First-principles data

## (11-20) CdAs2O6 surface (space group P-31m), slab thickness = 9.8 Å
HSE06@PBE results
computed band gap: 3.0 eV

## Sr2HfTiO6 (space group Fm-3m)
SevenNet-0 (machine-learned potential) results
shear modulus (Hill average): 94.21 GPa
Young's modulus (Hill average): 238.2 GPa
Poisson's ratio (Hill average): 0.265
longitudinal speed of sound in a polycrystal: 6.851 km/s
transverse speed of sound in a polycrystal: 3.877 km/s
elastic Debye temperature: 543.4 K

## WMoGe4 (space group Cmme), (110) surface, 6.1 Å film
DFT-PBEsol results
work function: 4.8 eV

## (11-20) ScGaN2 surface (space group R-3m), slab thickness = 9.3 Å
DFT (LDA) results
ionization energy: 4.4 eV

## MoSSe (space group Cm), sheet, 2 layers
DFT (LDA) results
remark: doubtful
ionization energy: 5.5 eV

## (100) SnSiO4 surface (space group I-4), slab thickness = 13.1 Å
HSEsol results
computed smallest direct gap: 4.209 eV

## (110) WGeSi surface (space group I4mm), slab thickness = 9.2 Å
DFT-PBEsol results
density of states within about 0.2 eV of the Fermi level: 0.588 states/eV per atom

## MoN (space group P6_3/mmc), bismuth dopant on a molybdenum site (site 2 of 2), substituted fraction x = 1/16
PET-OMAD-S (machine-learned potential) results
substitution energy: 5.3 eV

## MoAs (space group I4_1md), at a (001) biaxial strain of +0.5%
DFT (r2SCAN) results
density of states within about 0.4 eV of the Fermi level: 0.621 states/eV per atom

## AuAgTe4 (space group P2/c), neutral Ag-on-Au antisite, 24-atom cell, from the pure elements
DFT (r2SCAN) results
defect formation energy: 0.4 eV

## Y2ZnS4 thiospinel
PET-OMat-S+D3(BJ) (machine-learned potential) results
shear modulus (Hill average): 27.62 GPa
Young's modulus (Hill average): 73.36 GPa
elastic constant C11: 101.0 GPa
elastic constant C12: 56.23 GPa
elastic constant C44: 31.80 GPa
Poisson's ratio (Hill average): 0.328

## MgCdZn2O4 (space group Pm), Au substituting for Zn (site 1 of 2), 1 in 8
DFT-PBE results
net spin moment of the cell: 0.999 μB
largest spin moment on one atom: 0.327 μB

## Si7Ge (space group P-43m), Sn substituting for Ge, 1 in 4
TPSS results
remark: doubtful: it includes the strain energy of another functional's geometry
substitution energy: 0.6 eV

## GeBi4Te7 (space group P-3m1), neutral tellurium vacancy defect (site 1 of 4), 36-atom supercell
r²SCAN+rVV10 results
mean outward shift of the defect site's first shell of neighbours: -0.190 Å
largest shift of a host atom: 0.194 Å

## Ti2GaAs3 (space group P-6m2), neutral native gallium interstitial, relative to the pure elements, supercell of 24 atoms
MS2 results
remark: doubtful: it includes the strain energy of another functional's geometry
defect formation energy: 0.1 eV

## SnSSe (space group P21/m), sheet, 1 layer
revPBE+D3(BJ) results
ionization energy: 6.0 eV